Calculated properties

monoclinic CaLi4P2 (C2/m); PET-OMat-S (machine-learned potential); atomic volume 16.6 Å3/atom
tetragonal SrMnSi (P4/nmm); PBEsol; atomic volume 23.1 Å3/atom
Fe2Ga2S5 (P63/mmc); rVV10 (remark: not the ground state); atomic volume 19.1 Å3/atom
monoclinic MgHg2SeTe2 (Cm); r²SCAN; atomic volume 32.7 Å3/atom
tetragonal Fe2PdPt5 (I4/mmm); LDA (remark: not the ground state); atomic volume 13.9 Å3/atom
tetragonal MgYPd5P2 (P4/mmm); PBEsol; atomic volume 15.5 Å3/atom
monoclinic Hf2TiN2 (C2/m); BEEF-vdW; atomic volume 13.2 Å3/atom
monoclinic Ga2Al6N4SbAs3 (Cm); PBEsol; atomic volume 16.4 Å3/atom
tetragonal Mg3Pd2In (P4/mmm); r2SCAN+SOC; atomic volume 17.9 Å3/atom
trigonal Ba3Zr2PbO9 (P-3m1); MACE-MPA-0 (machine-learned potential); atomic volume 15.7 Å3/atom
monoclinic NiAg2Ir4 (Cm); MACE-MPA-0 (machine-learned potential); atomic volume 14.6 Å3/atom
triclinic Zn3AsPO8 (P1); SevenNet-l3i5 (machine-learned potential); atomic volume 12.3 Å3/atom
orthorhombic Cd2SeTe (Pmn21); LDA; atomic volume 30.5 Å3/atom
cubic RhAuCuZn (F-43m); PBEsol; atomic volume 13.6 Å3/atom
tetragonal Rh4Ni (I4/mmm); PBEsol; atomic volume 12.9 Å3/atom
Cs2Ca2AsSb (P4mm); PET-OMat-S (machine-learned potential); atomic volume 41.1 Å3/atom